Q: What does GGA-PBEsol give for FeNi₂Sb (iron nickel antimonide) in Fm3̄m (remark: not the ground state)?
A: The cell volume per atom is 13 Å^3/atom.

Q: What does r2SCAN+rVV10 give for C₁₄H₂₄N₂NiO₁₅P₄ in C2/c (at 1 GPa)?
A: The max. atomic spin moment ms is 1.681 μB.